Computed values

HSE06 predicts that the Sc_{Zr}–F_{O} pair in baddeleyite (zirconium dioxide) (charge +1, spin 1/2, on the O site with 3 Zr at a mean 2.09 Å, about C1 symmetry, nucleus: Zr with 7 O at 2.04 to 2.26 Å, 2.26 Å from the atom with the most spin) (remark: the isotropic part is numerically unsure by about 3 MHz; the isotropic part lacks core polarization) has an isotropic ⁹¹Zr hyperfine coupling a of 8.45 MHz.
PBEsol on HSE06 geometries gives the V_{Hf}–W_{Hf} pair in ordered Hf0.5Zr0.5O2 (Pc, monoclinic) (polar orthorhombic phase, Hf and Zr in alternate (001) planes, charge -1, spin 1/2, about C1 symmetry, nucleus: Zr with 7 O at 2.03 to 2.30 Å, 4.17 Å from the atom with the most spin) (remark: this charge is never the stable one; the isotropic part is numerically unsure by about 3 MHz; the isotropic part lacks core polarization) an isotropic ⁹¹Zr hyperfine coupling a of -17.0 MHz.
DD-PBE0 on HSE06 geometries predicts that Mg on Hf's site next to Zr on Hf's site in monoclinic HfO2 (P21/c) (charge -1, spin 1/2, about C1 symmetry, nucleus: Zr with 7 O at 1.97 to 2.32 Å, part of the defect, 4.33 Å from the atom with the most spin) (remark: this charge is never the stable one; the isotropic part is numerically unsure by about 3 MHz; the isotropic part lacks core polarization) has an isotropic ⁹¹Zr hyperfine coupling a of -0.60 MHz.
HSE06 predicts that Zr on La's site next to a vacancy of O in hexagonal La2O3 (P-3m1) (charge +2, spin 1/2, on the O site with 4 La at a mean 2.39 Å, about C3v symmetry, nucleus: Zr with 6 O at 2.14 to 2.18 Å, part of the defect, 4.04 Å from the atom with the most spin) (remark: hardly checked against measurements for such a metal; the isotropic part is numerically unsure by about 3 MHz; the isotropic part lacks core polarization) has an isotropic ⁹¹Zr hyperfine coupling a of 4.67 MHz.
r²SCAN on HSE06 geometries predicts that La on Zr's site next to a vacancy of O in ZrSiO4 (I41/amd) (charge +2, spin 1/2, about C1 symmetry, nucleus: Zr with 8 O at 2.05 to 2.31 Å, 2.12 Å from the atom with the most spin) (remark: the defect's images may have set the spin's place; the isotropic part is numerically unsure by about 3 MHz; the isotropic part lacks core polarization; in a test radical the isotropic part was over 25% off the all-electron value) has an isotropic ⁹¹Zr hyperfine coupling a of 9.08 MHz.
r²SCAN on HSE06 geometries predicts that the Zr_{Si}–Zr_{Si} pair in quartz (silicon dioxide) (P3221, trigonal) (charge +1, spin 1/2, about C1 symmetry, nucleus: Zr with 6 O at 1.90 to 2.83 Å, part of the defect, 2.17 Å from the atom with the most spin) (remark: the isotropic part is numerically unsure by about 3 MHz; the isotropic part lacks core polarization; in a test radical the isotropic part was over 25% off the all-electron value) has an isotropic ⁹¹Zr hyperfine coupling a of 18.8 MHz.